DFT results

We ran SevenNet-l3i5 (machine-learned potential) on Ga1 In1 Mg3 O6 [R3m, #160] and found that its formation energy is -2.2 eV/atom. We ran DFT (r2SCAN) on Al1 Ga1 In4 N6 [Cm, #8] (remark: doubtful: it includes the strain energy of another functional's geometry) and found that its formation energy is -0.4 eV/atom. When Mo1 N2 W1 [P-3m1, #164] is calculated with rSCAN (remark: doubtful: it includes the strain energy of another functional's geometry), the formation energy is -0.4 eV/atom. When Al6 Co1 Cu4 Ir1 [P2/m, #10] is calculated with DFT (PBEsol), the formation energy is -0.3 eV/atom. We ran DFT (PBEsol) on CaAsO3 [Fm-3m] and found that its formation energy is -1.9 eV/atom. When S1 Se1 Zr1 [P3m1, #156] is calculated with PBE+D3(BJ), the formation energy is -1.5 eV/atom. We ran DFT (PBEsol) on C1 Ge1 O4 [P4/nbm, #125] (remark: doubtful: it includes the strain energy of another functional's geometry) and found that its formation energy is -0.8 eV/atom. We ran DFT (PBEsol) on InGaSb2 [Cm] (Cm order with 54% unlike pairs) and found that its formation energy is -0.1 eV/atom. We ran PBEsol+D3 on Al6P3As2Sb [Cm] and found that its formation energy is -0.4 eV/atom. When In1 N5 Sc4 [I4/mmm, #139] is calculated with DFT (PBE), the formation energy is -1.5 eV/atom. We ran DFT (PBEsol) on F6 Rb3 Y1 [I4/mmm, #139] and found that its formation energy is -3.2 eV/atom. When anatase-type zirconia [I4_1/amd, #141] is calculated with DFT (PBE), the formation energy is -3.4 eV/atom. Measurements on ZrO2 (baddeleyite, P21/c) find a formation enthalpy of -262.7 kcal/mol. We ran r²SCAN+D3(BJ) on Al1 As1 Bi1 P1 [P3m1, #156] (remark: doubtful: it includes the strain energy of another functional's geometry) and found that its formation energy is -0.1 eV/atom. We ran MACE-MPA-0 (machine-learned potential) on NbSiC2 [P3m1] and found that its formation energy is 0.1 eV/atom. We ran DFT (PBE) on Ca2Cl3Br [P-6m2] and found that its formation energy is -2.2 eV/atom. When C1 Cl12 In7 [R-3, #148] is calculated with PET-MAD-S 1.6 (machine-learned potential), the formation energy is -0.9 eV/atom.